Calculated properties

Within PBEsol (partly with r2SCAN force constants) + T-matrix and Boltzmann transport, a Ge-on-As substitution in GaAs (defect charge -1, concentration 1e20 cm⁻³, carrier-phonon scattering not included) (remark: the same calculation in r2SCAN missed its lab check on dopants that give free carriers; the defect's scattering is probably a little low; the change in the bonds probably reaches beyond the atoms calculated) is found to have a lattice thermal conductivity κL at 300 K including only the force-constant perturbation of the defect of 33.2 W/(m K). Al(N(CH3)2)F2* → Al(N(CH3)2)F* + F* on the Al-terminated Al3Ti(110) surface was studied in harmonic transition-state theory on RPBE//rev-vdW-DF2, where its log10 of the forward rate constant in s⁻¹ at 200 °C equals 7.2, its log10 of the forward rate constant in s⁻¹ at 300 °C equals 8.3, its log10 of the forward rate constant in s⁻¹ at 400 °C equals 9.0, its log10 of the backward rate constant in site⁻¹ s⁻¹ at 300 °C and unit coverages equals 11.7 and its common logarithm of the reaction probability per molecule striking the surface from the gas at 300 °C equals 0.0. A15 Ta3Sb (r2SCAN-optimized geometry) was studied in r2SCAN+SOC, where its ρ₀λ product (constant mean free path approximation) equals 48.5 ×10⁻¹⁶ Ω m². An Os-on-Hf substitution in monoclinic HfO2 (space group #14) (spin magnetic moments of 0 and 1 μB in charge states -2 and -3, respectively) was studied in HSE06 hybrid DFT (remark: a lower electronic state was found; one charge is never the lowest (negative U); one vibration describes it poorly; the host also self-traps holes; such values missed their lab check), where its full width at half maximum of the emission band at 0 K for hole capture at charge -3 equals 0.39 eV. The band of the torsion of SiH bonded to Si (mixed with the bend of H bonded to two Si; one mode per cell) at the reacting site after the step SiH3* → SiH* + H2(g) (at two bonded surface atoms (Si-SiH3 and Si-H)) on Si(110) slab with H atoms on the remaining surface sites (1.3 nm² supercell) was studied in rev-vdW-DF2 (remark: the product may have lower forms), where its harmonic vibrational frequency equals 506 1/cm. AlBr/Al3Ta(110) (Al-terminated) was studied in optB88-vdW//rev-vdW-DF2 (remark: the same calculation in rev-vdW-DF2 missed its lab check; the surface itself rearranges; some starts fell apart, so it may be short-lived), where its energy of adsorption (negative = exothermic) equals -1.49 eV and its reaction energy of formation from solid aluminum, gaseous HBr and gaseous H2 equals -1.30 eV. The reaction B-O + NH3 → B-NH2 + H-O of one molecule with one B-O bond in B/P co-doped amorphous silica (3 B and 2 P per 14 Si, Si28B6P4O75 supercell) (one typical scissile bond of 1.35 Å, first coordination shell of the attacked B: 3 O, of the leaving O: 1 B and 1 Si subtending 149°) was studied in transition-state theory on r2SCAN+rVV10 (remark: not checked against measurements; the glass is a bond-switching model; other bonds change too; may be several orders of magnitude too high; includes the molecule's move from another atom, where it may react more easily; no tunnelling or back reaction), where its log10 of the first-order rate constant in s⁻¹ at 25 °C for a molecule adjacent to the bond equals -14.0. Within HSE06 hybrid DFT, an interstitial Pt atom in 3C-SiC (space group #216) (at the energy minimum of the migration path) (remark: not checked against measurements) is found to have a defect relaxation volume for q = 0 of 20.9 Å³. the gas-phase H-loss channel [GeH2(PH3)]⁺ → [GeH(PH3)]⁺ + H was studied in ωB97M-V//ωB97X-D3(BJ) (remark: not checked against measurements), where its fragmentation energy at 0 K equals 1.97 eV. Within r2SCAN+rVV10, a superlattice built from repeated rutile TiO2/GeO2 (001) bilayers (alternating 5 and 1 cation layers, stress-free, space group C2/m) (remark: not checked against measurements) is found to have an O-projected weight of the valence band edge of 0.98, a Ti weight at the conduction band minimum (CBM) of 0.89, an O weight at the conduction band minimum (CBM) of 0.06 and a Ge weight at the conduction band minimum (CBM) of 0.05. Within r2SCAN meta-GGA, an O atom (neighbours Ga at 1.90 Å (which has 4 O), Ga at 1.91 Å (3 O), Zn at 2.05 Å (4 O), Zn at 2.30 Å (5 O); 2.41 Å from the defect) at an O vacancy (charge +1; the missing O was bonded to 2 Ga and 1 Zn; nearest metals Ga at 1.6 Å, Ga at 1.8 Å, Zn at 2.5 Å, Ga at 3.0 Å and Zn at 3.3 Å) in amorphous ternary oxide containing gallium and zinc in a mole ratio of 1 to 1 (remark: not checked against measurements; a learned potential made the glass; this form is never the stable one in HSE06) is found to have an isotropic hyperfine interaction constant of the ¹⁷O nucleus of -74.9 MHz, a ¹⁷O hyperfine coupling Axx (smallest-magnitude principal value) of -65.0 MHz, an intermediate-magnitude ¹⁷O A-tensor principal component of -65.2 MHz and a principal value of A(¹⁷O) with the largest magnitude of -94.3 MHz. the gas-phase dissociation TiF4(NCMe)⁻ (in loosely held pieces) → TiF3(NCMe) + F⁻ (NCMe: acetonitrile) was studied in ωB97M-V//ωB97X-D3(BJ) (remark: not checked against measurements), where its fragmentation energy at 0 K equals 3.65 eV.